DFT results

r2SCAN+D4 run on 2H-SiC (P6_3mc), started as wurtzite (remark: doubtful: it includes the strain energy of another functional's geometry) finished: energy per atom referenced to the R3m structure = 3.36 meV/atom